Q: What does r²SCAN give for LaNiMn2N3 (space group Immm, orthorhombic)?
A: The density is 6.98 g/cc, the E_compound − E_competing phases is 52 meV per atom, the atomisation energy per atom is 4.97 eV atom⁻¹ and the density of states at the Fermi level is 0.22 per eV per atom.

Q: What does r2SCAN+rVV10 give for copper diselenide (space group P1, triclinic)?
A: The density is 5.34 g/cc, the E_compound − E_competing phases is 146 meV per atom and the atomisation energy per atom is 3.18 eV atom⁻¹.

Task: estimate the r²SCAN result for MnPt4Ag (space group P4/mmm, tetragonal).
Answer: density 16.99 g/cc, atomisation energy per atom 5.13 eV atom⁻¹ and density of states at the Fermi level 0.79 per eV per atom

Q: What does r²SCAN give for LuUOs4 (space group F-43m, cubic)?
A: The density is 18.44 g/cc, the E_compound − E_competing phases is 76 meV per atom, the atomisation energy per atom is 7.26 eV atom⁻¹ and the density of states at the Fermi level is 0.92 per eV per atom.

Task: estimate the r²SCAN result for lithium superoxide (space group Cccm, orthorhombic).
Answer: density 1.86 g/cc, E_compound − E_competing phases 89 meV per atom and atomisation energy per atom 3.34 eV atom⁻¹

Task: estimate the r²SCAN result for Mg2HfV (space group P4/m, tetragonal).
Answer: density 5.74 g/cc, E_compound − E_competing phases 107 meV per atom, atomisation energy per atom 3.51 eV atom⁻¹ and density of states at the Fermi level 0.50 per eV per atom

Task: estimate the r2SCAN+rVV10 result for Zn3NiS5 (space group Cm).
Answer: density 4.17 g/cc, E_compound − E_competing phases 57 meV per atom, atomisation energy per atom 3.56 eV atom⁻¹ and density of states at the Fermi level 0.05 per eV per atom

Q: What does r2SCAN+rVV10 give for RuSnSi2As5 (space group Pca21, orthorhombic)?
A: The density is 5.87 g/cc, the E_compound − E_competing phases is 73 meV per atom, the atomisation energy per atom is 4.06 eV atom⁻¹ and the density of states at the Fermi level is 0.11 per eV per atom.

Q: What does r²SCAN give for ZrGe2N4 (space group P21/m, monoclinic)?
A: The density is 5.34 g/cc, the E_compound − E_competing phases is 71 meV per atom and the atomisation energy per atom is 5.30 eV atom⁻¹.

Q: What does r2SCAN+rVV10 give for Ni2ZrS4 (space group P21/m, monoclinic)?
A: The density is 4.91 g/cc, the E_compound − E_competing phases is 39 meV per atom, the atomisation energy per atom is 5.03 eV atom⁻¹ and the density of states at the Fermi level is 0.24 per eV per atom.

Task: estimate the r2SCAN+U result for SrFeP2O7 (space group P21/c, monoclinic).
Answer: density 3.73 g/cc and E_compound − E_competing phases -6 meV per atom

Q: What does r²SCAN give for CuGaO (space group C2/m, monoclinic)?
A: The density is 7.24 g/cc, the E_compound − E_competing phases is 64 meV per atom, the atomisation energy per atom is 4.33 eV atom⁻¹ and the density of states at the Fermi level is 0.12 per eV per atom.